r2SCAN meta-GGA gives Zn at the coincidence interface of Ir(111) with cubic (3C) SiC(111) terminated by Si (0.77 nm² of interface per solute atom, surface cell ratio 4:3, relative rotation 30°, residual SiC strain 1.9% / 1.9%) (remark: not checked against measurements; an idealized interface, with no sites tried inside the SiC; the conductor would break within itself first) a solute free-surface segregation energy, Ir fracture surface vs bulk Ir substitutional site (negative if favourable) of -0.60 eV.

r2SCAN+rVV10 gives a loss peak (mostly the symmetric stretch of H bonded to Mo and Si) in the infrared difference spectrum (after less before, reacting groups only, field normal to the surface, 20 cm-1 line width) of the step Cl* + SiH3* → SiH3Cl (earlier: SiH3Cl dissociates at its bond to Cl) on Mo(110) with no preadsorbed species (1.1 nm² surface cell) (remark: not checked against measurements; the product may have lower forms) an infrared (IR) absorption intensity lost per simulation cell, as for one line of the same height of 16 km/mol.

rev-vdW-DF2 gives the band of the Si-O stretch of OH bonded to Si (mixed with the motion of the slab's own bonds; bend of OH bonded to Si; the higher in wavenumber of 2 such; 6 modes per cell) at the reacting site before the step O-MoOCl3* + NH3 → O-MoOCl2(NH2)* + HCl (earlier: MoOCl4 binds at O-H and loses Cl as HCl) on α-cristobalite SiO2(101) with 4.9 single silanols per nm² (1.6 nm² cell) (remark: such values missed their lab check in r2SCAN+rVV10) a harmonic freq. (intensity-weighted avg.) of 946 cm^-1.

ωB97M-V/SMD//B3LYP-D4 predicts that the first intermediate in the aqueous cleavage of the Si-O bond of Si(OH)F2-OSi(OH)3 (a cluster model of SiO2) by HF with HCl (3 further explicit waters, etchant at 1 mol/L, its parts already together, associative path; at this point: adduct) has a Wiberg bond order (WBO) of the silicon–oxygen bond to the leaving group of 0.66, an IAO net charge q(Si) of the central atom of 2.02 e and a net atomic charge of the leaving O from IAO population analysis of -1.02 e.